First-principles data

Formula  Space group  Method  Result  experiment
In2O2Te  I4/mmm  DFT-r2SCAN  ρ 7.285 g/cm3; mean NN distance 2.422 Å; a-axis lattice constant 3.863 Å; cell length c 11.89 Å; ⟨d⟩ from the In site to its 4 NNs 2.189 Å  -
W6PtAl  Pm-3  DFT-PBE  ρ 17.38 g/cm3; mean NN distance 2.559 Å; a-axis lattice constant 5.021 Å; ⟨d⟩ from the W site to its 14 NNs 2.918 Å  -
Ti4Ge3C  P-43m  DFT (LDA)  ρ 4.473 g/cm3; mean NN distance 2.151 Å; a-axis lattice constant 5.388 Å; average distance from the Ti site to its first coordination shell 1.949 Å  -
alpha-Fe  -  DFT-r2SCAN  ρ 7.783 g/cm3; mean NN distance 2.492 Å; a-axis lattice constant 2.878 Å; ⟨d⟩ from the Fe site to its 8 NNs 2.492 Å  density = 7.9 g/cm³ (99.95% pure), a = 2.87 Å (α)
Hf3SiO8  Pmm2  DFT-PBEsol  ρ 9.058 g/cm3; mean NN distance 1.897 Å; a-axis lattice constant 3.400 Å; b-axis lattice constant 7.042 Å; cell length c 5.295 Å; ⟨d⟩ from the Si site to its 4 NNs 1.777 Å  -
WGeO4  P2/c  DFT-r2SCAN  ρ 6.349 g/cm3; mean NN distance 1.860 Å; a-axis lattice constant 4.767 Å; b-axis lattice constant 7.078 Å; cell length c 4.990 Å; conventional unit-cell parameter β 95.44 °  -
CsCl-type RuSi  Pm-3m  DFT-PBE  ρ 8.470 g/cm3; mean NN distance 2.543 Å; a-axis lattice constant 2.936 Å; ⟨d⟩ from the Si site to its 8 NNs 2.543 Å  density = 8.5 g/cm³ (β, B2), a = 2.9 Å (α, CsCl type)
Ag2AuBi  F-43m  DFT-PBE  ρ 12.16 g/cm3; mean NN distance 3.021 Å; a-axis lattice constant 6.977 Å; ⟨d⟩ from the Ag site to its 8 NNs 3.021 Å  -
ordered Sn0.5Ge0.25Si0.25Se2  Cmm2  DFT (LDA)  ρ 5.547 g/cm3; mean NN distance 2.503 Å; a-axis lattice constant 8.665 Å; b-axis lattice constant 8.712 Å; cell length c 7.693 Å; average distance from the Se site to its first coordination shell 2.574 Å  -
Ga2Sb2SeTe5  Cm  PBE+D3(BJ)  ρ 6.543 g/cm3; mean NN distance 2.804 Å; a-axis lattice constant 19.27 Å; b-axis lattice constant 4.089 Å; cell length c 7.141 Å; conventional unit-cell parameter β 97.12 °  -
InScO3  R-3c  DFT-PBE  ρ 5.416 g/cm3; mean NN distance 2.075 Å; a-axis lattice constant 5.560 Å; cell length c 14.27 Å; ⟨d⟩ from the Sc site to its 6 NNs 2.123 Å  -
Nb2AlCN2  I4mm  DFT-r2SCAN  ρ 6.811 g/cm3; mean NN distance 2.100 Å; a-axis lattice constant 3.057 Å; cell length c 13.19 Å; ⟨d⟩ from the Al site to its 6 NNs 2.120 Å  -